DFT results

When one O atom on free-standing monolayer 1H-WSe2 with one Se vacancy in the upper face (where it lands from above) is calculated with r²SCAN+rVV10, the height above the sheet's mid-plane is 0.99 Å, the Bader charge of O is -1.11 e, the magnetic moment in the PAW sphere of O is 0.00 μB, the shortest distance from the guest O to the sheet's W is 2.07 Å, the largest displacement of an atom of the sheet is 0.03 Å and the net spin moment is 0.00 μB. We ran r²SCAN+rVV10 on Sr adatom on free-standing single-layer 1T-PtSe₂ with a V_Pt monovacancy (at its most stable site) (remark: the atom pulls one of the sheet's from its place; a much deeper state that heals the lattice may be missing; a lower state that displaces an atom of the sheet isn't counted) and found that its height above the sheet's mid-plane is -1.23 Å, its Bader charge of Sr is 1.51 e, its Hirshfeld moment of Sr is 0.00 μB, its net spin moment is 0.0 μB, its shortest Sr-Se distance is 3.00 Å and its shortest Sr-Pt distance is 3.20 Å. When one B atom on a free-standing trigonal-prismatic (1H) MoS₂ monolayer with one upper-plane S atom exchanged for O (at a site where it displaces an atom of the sheet) is calculated with r²SCAN+rVV10 (remark: bonds of the sheet break open), the height above the sheet's mid-plane is 1.58 Å, the lateral distance from the defect's centre is 0.20 Å, the shortest distance from the guest B to the sheet's O is 1.23 Å and the shortest distance from the guest B to the sheet's Mo is 2.38 Å. When single Cs atom on unsupported 1H-phase MoSe₂ monolayer with a Mo vacancy and three of the Se atoms bonded to it also missing, cut from the upper face (adsorbed from above) is calculated with r²SCAN+rVV10 (remark: this method missed its lab check), the height above the sheet's mid-plane is 3.50 Å. We ran r²SCAN+rVV10 on a single Cr atom on free-standing 1L 1H-MoS₂ with one S vacancy in the upper face at ε = +4% (biaxial tension) (as adsorbed, bottom-side approach) (remark: this method missed its lab check) and found that its height above the sheet's mid-plane is -2.82 Å. We ran r²SCAN+rVV10 on single V atom on free-standing ML h-BN with an N-rich 5-7 tilt grain boundary (N-N bonds, misorientation 21.8°) (adsorbed from above) (remark: this method missed its lab check) and found that its height above the sheet's mid-plane is 2.28 Å. We ran r²SCAN+rVV10 on single Ga atom on freestanding 1H-MoTe₂ monolayer with one Te vacancy in the top Te layer (adsorbed from above) (remark: this method missed its lab check) and found that its height above the sheet's mid-plane is 1.18 Å. When Zr/GaSe monolayer with one upper-face Se monovacancy (one Zr atom, no substrate) (adsorbed from above) is calculated with r²SCAN+rVV10 (remark: this method missed its lab check), the height above the sheet's mid-plane is 2.94 Å. We ran r²SCAN+rVV10 on one Re atom on free-standing monolayer 1T-TiS2 with one S vacancy in the upper face (where it lands from below) (remark: this method missed its lab check) and found that its height above the sheet's mid-plane is -1.61 Å. We ran r²SCAN+rVV10 on one V atom on free-standing monolayer 1T-HfSe2 with one Se vacancy in the upper face (at the transition state for passing through) and found that its height above the sheet's mid-plane is 0.07 Å, its Bader charge of V is 0.88 e, its shortest V-Se distance is 2.48 Å, its shortest V-Hf distance is 2.69 Å and its deformation energy of the sheet is 2.40 eV. We ran r²SCAN+rVV10 on 1T-HfSe₂ monolayer, free-standing, with one top-side Se point vacancy and one Hf atom (adsorbed from above) (remark: this method missed its lab check) and found that its height above the sheet's mid-plane is 2.23 Å. We ran r²SCAN+rVV10 on single Re atom on freestanding 1H-MoTe₂ monolayer with one Te vacancy in the top Te layer (at the energy maximum along the penetration reaction coordinate) (remark: the top is a crossing of two electronic states) and found that its height above the sheet's mid-plane is -3.25 Å, its Bader charge of Re is 0.11 e, its Hirshfeld moment of Re is 3.25 μB, its net spin moment is 5 μB, its shortest Re-Te distance is 2.62 Å and its shortest Re-Mo distance is 3.21 Å. We ran r²SCAN+rVV10 on one Re atom on free-standing monolayer 1H-WS2 with O in place of one S of the upper face (at the transition state for passing through) and found that its height above the sheet's mid-plane is 0.40 Å, its Bader charge of Re is 0.77 e, its Hirshfeld moment of Re is 0.66 μB, its net spin moment is 1 μB, its shortest Re-O distance is 2.10 Å and its shortest Re-S distance is 2.27 Å.